## UTlK2Se4 [P2/m]
r2SCAN+rVV10 results
energy offset ΔE to the next same-spin valence band: 0.07 eV

## Sn2Y4C [I4/mmm]
r²SCAN results
first-neighbor distance r(Y–C): 2.40 angstrom
first-neighbor distance r(Y–Sn): 3.18 angstrom